Calculated properties

* Si-doped Σ11 (113)[1-10] symmetric tilt grain boundary in fcc Rh, on a Rh site at a distance of 2.3 Å from the grain boundary plane, 1 solute atom per 0.84 nm² of boundary: r²SCAN (remark: this method missed its lab check) energy change on moving the solute from a substitutional site in bulk Rh to the segregation site 0.06 eV